Simulation summary

aqueous [BF3-OSiH3]⁻, before any attack on the bond shown by the dash
functional: ωB97M-V/SMD//B3LYP-D4
Wiberg bond index (WBI) for the B-O bond to the departing group: 0.79
intrinsic atomic orbital (IAO) charge on the B center: 1.06 e
charge of the departing O atom in the intrinsic atomic orbital basis: -0.94 e
highest occupied molecular orbital (HOMO) energy: -10.621 eV
ε_LUMO (orbital may be diffuse): 0.880 eV

second intermediate in the aqueous cleavage of the B-O bond of BF2-OSi(OH)3 (a cluster model of borosilicate glass) by H2F3⁻, 3 further explicit waters, etchant at 1 mol/L, associative path; at this point: adduct
functional: ωB97M-V/SMD//B3LYP-D4
Wiberg bond index (WBI) for the B-O bond to the departing group: 0.61
intrinsic atomic orbital (IAO) charge on the B center: 1.04 e
charge of the departing O atom in the intrinsic atomic orbital basis: -0.77 e